compound	case	theory	isotropic HFCC for ¹³C [MHz]	dipolar ¹³C hyperfine coupling constant T (A∥ = a_iso + 2T) [MHz]	spin-up minus spin-down electron count in the atom's Voronoi cell [electrons]	s contribution to the site's PAW-sphere spin magnetisation [electrons]	integrated p spin density inside the atomic PAW sphere [electrons]
4H-silicon carbide	Zn-for-Si substitution (Zn(Si)), 4H polytype, charge -1, spin 1/2, on the hexagonal site of Si, about Cs symmetry, nucleus: C with 4 Si at 1.88 to 1.90 Å, 5.99 Å from the atom with the most spin, mean of 2 alike	hybrid DFT (HSE06)	3.84	2.64	0.022	0.001	0.014